{"formula": "trigonal VHf2CN2", "sg": "P3m1", "case": "Ti-on-Hf substitution (next to 6 N), 1 of 8 replaced", "xc": "r2SCAN+SOC", "remark": "doubtful: the cells may differ in a second way, such as a distortion that only some of them made, so their differences needn't come from the stated change", "energy of substitution [eV]": -0.12}
{"formula": "Y4SbAsSe2", "sg": "P2/m", "case": "Ge substituting for As, 1 in 4", "xc": "HSE", "energy of substitution [eV]": 1.13}
{"formula": "fluorite-type In2Pt", "case": "Na-on-Pt substitution, 1 of 8 replaced", "xc": "GGA-PBEsol", "energy of substitution [eV]": 2.60}
{"formula": "VNi2Al", "sg": "Fm-3m", "case": "Co substituting for Ni, 1 in 16", "xc": "r²SCAN", "energy of substitution [eV]": -0.05}
{"formula": "rhombohedral YCuF6 (yttrium copper fluoride)", "sg": "R-3", "case": "Cd-on-Cu substitution, 1 of 4 replaced", "xc": "GGA-PBEsol", "energy of substitution [eV]": -0.17}
{"formula": "orthorhombic RuB2", "case": "Ti-on-Ru substitution, 1 of 8 replaced", "xc": "DFT-LDA", "remark": "doubtful: it includes the strain energy of another functional's geometry", "energy of substitution [eV]": -0.94}
{"formula": "1T-TaS2", "case": "Y-on-Ta substitution, 1 of 9 replaced", "xc": "rVV10", "energy of substitution [eV]": -1.60}
{"formula": "triclinic Ag2Te2Se", "sg": "P-1", "case": "P-on-Te substitution, 1 of 14 replaced", "xc": "GGA-PBEsol", "energy of substitution [eV]": 0.47}
{"formula": "rhombohedral Y2Rh3Ge (yttrium rhodium germanide)", "sg": "R-3m", "case": "Ga-on-Ge substitution, 1 of 4 replaced", "xc": "GGA-PBEsol", "energy of substitution [eV]": 0.25}
{"formula": "tetragonal Sr-Ir-Ni-Sn compound Sr2IrNi3Sn4", "sg": "P-4m2", "case": "Co-on-Ni substitution (4-fold site), 1 of 12 replaced", "xc": "BEEF-vdW", "remark": "doubtful: it includes the strain energy of another functional's geometry", "energy of substitution [eV]": 0.51}
{"formula": "orthorhombic Ca2Rh4AlSi3 (calcium rhodium aluminum silicide)", "sg": "C222", "case": "Sb-on-Si substitution (4-fold site), 1 of 9 replaced", "xc": "r²SCAN", "energy of substitution [eV]": 0.40}
{"formula": "tetragonal LaRh2GaGe (lanthanum rhodium gallium germanide)", "sg": "I4mm", "case": "Si-on-Ga substitution, 1 of 5 replaced", "xc": "r²SCAN", "energy of substitution [eV]": -0.61}
{"formula": "wolframite-type MgWO4", "sg": "P2/c", "case": "Se substituting for W, 1 in 8", "xc": "optB86b-vdW", "remark": "doubtful: it includes the strain energy of another functional's geometry", "energy of substitution [eV]": 7.15}
{"formula": "hexagonal CaCuSb (calcium copper antimonide)", "sg": "P6_3/mmc", "case": "Sr-on-Ca substitution, 1 of 8 replaced", "xc": "DFT-LDA", "energy of substitution [eV]": -0.01}
{"formula": "orthorhombic CsLiHgSe2 (cesium lithium mercury selenide)", "sg": "Cmme", "case": "In-on-Hg substitution, 1 of 6 replaced", "xc": "GGA-PBEsol", "energy of substitution [eV]": 0.83}
{"formula": "hexagonal InYO3", "sg": "P6_3cm", "case": "Si-on-O substitution (site 3 of 4), 1 of 18 replaced", "xc": "HSE", "energy of substitution [eV]": 8.85}